r²SCAN+rVV10 run on intermetallic RhMn (R-3m, #166) (remark: not the ground state; doubtful) finished: density of states within about 0.2 eV of the Fermi level = 1.149 states/eV per atom, mean Fermi velocity = 3.715 10⁵ m/s